Formula  Space group  Method  Result  expt.
TlRbF2  R-3m  hybrid DFT (HSE06)  theoretical smallest valence-to-conduction band separation at the same k-point 4.89 eV  -
Fe2O3HCl  Pmn21  r2SCAN+U+rVV10  energy above the lowest-energy combination of other phases 53 meV per atom  -
Tc7MoLi9O32  Cm  DFT (r2SCAN)  volume 13.1 Å3/atom  -
Rb3CoS3  P63/m  DFT (r2SCAN)  D_calc 2.71 g cm⁻³; energy above the lowest-energy combination of other phases 30 meV per atom; E_coh 3.29 eV/atom  -
MoSi2  P6222  DFT (PBE)  D_calc 6.21 g cm⁻³; energy above the lowest-energy combination of other phases 22 meV per atom; E_coh 5.61 eV/atom; electronic density of states at the Fermi level N(EF) 0.017 per eV per atom  MoSi2 (I4/mmm): density = 6.3 g/cm³ (theoretical (full) density)
CaThPt2Sb2  P-4m2  optB86b-vdW  formation energy -1.03 eV/atom  -
PtMgSi  P21/c  DFT (r2SCAN)  volume 16.4 Å3/atom  -
MgH2F10B2  P21/c  r2SCAN+rVV10  formation energy -2.88 eV/atom  -
Cs2O  R-3m  vdW-DF3-opt2  formation energy -1.18 eV/atom  Cs2O (hexagonal, R-3m): formation enthalpy = -346 kJ/mol (298 K)
NiAsP  Pmn21  DFT (r2SCAN)  D_calc 6.08 g cm⁻³; E_coh 3.97 eV/atom; electronic density of states at the Fermi level N(EF) 0.317 per eV per atom  -
TaHf2B6  P63/mmc  DFT (r2SCAN)  volume 9.6 Å3/atom  -
Pt2OsFe2Mn  P4/mmm  DFT (PBE)  highest magnetic moment on any atom 3.53 μB; magnetisation μ0M 0.00 T; absolute value of the spin polarization at EF 0.0 %; energy change from FM to the most stable non-FM ordering -182 meV per magnetic atom  -
CrSmCaO4  Cmc21  r2SCAN+U  volume 12.3 Å3/atom  -
VCo2O5  P-1  DFT (r2SCAN)  theoretical smallest valence-to-conduction band separation at the same k-point 0.46 eV  -
MnLi2Cl4  I4/mmm  r2SCAN+U+rVV10  volume 19.2 Å3/atom  -
RbTe6  Cmmm  r2SCAN+rVV10  net magnetization 0.00 Bohr magnetons per atom  -